Compound  System  Theory  Remark  Change on doping in the vacuum-level step (face with the higher vacuum level before doping minus face with the lower vacuum level before doping) [eV]
free-standing (-111) slab of monoclinic (P21/c) Hf0.5Zr0.5O2 with 6 cation layers  Hf and Zr in alternate planes, with 2 H2O taken up on each face, doped with 1 Si for Hf per 44 Å² cell, dopants in the outermost cation layer at the face with the higher vacuum level before doping  r2SCAN on r2SCAN+rVV10 geometries  not checked against measurements; includes a lasting rearrangement of the host; sensitive to the arrangement of H  -0.30